DFT results

According to DD-RSH-CAM, LiBO2 (Pna21) has a computed Eg^dir − Eg (DD-RSH-CAM) of 0.30 eV.
At the DD-RSH-CAM with spin-orbit coupling level, HgMg2F6 (#12) shows a computed Eg^dir − Eg (DD-RSH-CAM) of 0.04 eV.